At the r²SCAN with the gap of HSE06, with independent particles level, Ba2Fe4OS5 in P2_1 shows an imaginary part of the film's refractive index at 193 nm of 1.15 and a film refractive index at 193 nm of 2.21.